Simulation summary

orthorhombic BGaO4Pb [Pnma] was studied in r²SCAN, where its elastic constant (C11) equals 71.2 GPa, its elastic constant (C12) equals 41.6 GPa, its elastic constant (C13) equals 73.4 GPa, its elastic constant (C22) equals 226 GPa, its elastic constant (C23) equals 77.9 GPa and its elastic constant (C33) equals 126 GPa.
Within r2SCAN+rVV10, BaAsF [Cmcm] is found to have an elastic constant (C11) of 84.4 GPa, an elastic constant (C12) of 44.9 GPa, an elastic constant (C13) of 28.8 GPa, an elastic constant (C22) of 64.9 GPa, an elastic constant (C23) of 26.8 GPa and an elastic constant (C33) of 100 GPa.
Within r²SCAN, orthorhombic AsCCr3 [Cmcm] is found to have an elastic constant (C44) of 78.7 GPa, an elastic constant (C55) of 91.9 GPa and an elastic constant (C66) of 104 GPa.
Within r²SCAN, orthorhombic YNiGaAl3 intermetallic [Cmcm] is found to have an elastic constant (C11) of 187 GPa, an elastic constant (C12) of 38.4 GPa, an elastic constant (C13) of 72.4 GPa, an elastic constant (C22) of 203 GPa, an elastic constant (C23) of 64.8 GPa and an elastic constant (C33) of 147 GPa.